First-principles data

When La2Th2O4Te3 [#139] (temperature: 300) is calculated with Boltzmann equation in PET-MAD, on a structure that the potential relaxed and DFT didn't, the relative coherence contribution to the lattice thermal conductivity at 300 K (BTE, machine-learned potential) is 2 %, the fraction of the scattering of heat-carrying phonons arising from four-phonon (4ph) processes at 300 K in a Boltzmann transport calculation with a machine learning interatomic potential (MLIP) is 6 % and the thermal-conductivity-weighted median phonon mean free path at 300 K from the BTE with a machine-learning interatomic potential is 28.0 nm.

When KYO(CO3) [#187] is calculated with r2SCAN, the V/N is 14 Å³/atom.

We ran r2SCAN on Cs3AuI2 [P-3m1] and found that its E_f is -1.3 eV per atom.

We ran r²SCAN+rVV10 on SrRuN [#131] and found that its E_f is -0.4 eV per atom.

We ran optB86b-vdW on InTeCl [#12] and found that its V/N is 33 Å³/atom.

When AgHg2Te2I [#8] is calculated with HSE06+D3, the net spin moment is 0.0 μ_B/atom.

When CsRh2PbBi [#129] is calculated with r2SCAN, the V/N is 30 Å³/atom.

When high-temperature tetragonal NbO(PO4) is calculated with r2SCAN, the E_f is -2.7 eV per atom.